Simulation summary

Compound & Symmetry & System & Method & Remark & Result \\
\hline
V₄Cr₄Mo & No. 8 & - & SevenNet-l3i5 (machine-learned potential) & - & polycrystalline shear wave velocity 2.638 km/s; θD from the mean sound velocity 380.4 K \\
CdHgZn2Se4 & P1 & In substituting for Zn (site 2 of 2), 1 in 8 & optPBE-vdW & doubtful: it includes the strain energy of another functional's geometry & substitution energy E_sub 0.71 eV \\
La₄P₄SeS₃ & No. 31 & - & DFT-PBEsol & - & ΔEf -1.67 eV/atom \\
YPd₅Ga & No. 123 & Sn dopant on a Ga site (Sn_Ga), 1 in 4 & BLYP & doubtful: it includes the strain energy of another functional's geometry & substitution energy E_sub 0.22 eV \\